Computed values

According to PET-OMat-S (machine-learned potential), rhombohedral Fe2Co3PtNi2 (R3m, no. 160) (remark: doubtful: the cell and its end members may not have kept one structure) has an energy of mixing from FeCo2Ni and FePt2Ni in the R3m structure of 37.03 meV/atom. According to PET-OMat-S (machine-learned potential), rhombohedral FeCoPtNi (R3m, no. 160) (remark: doubtful: the cell and its end members may not have kept one structure) has an energy of mixing from FeCo2Ni and FePt2Ni in the R3m structure of 37.13 meV/atom.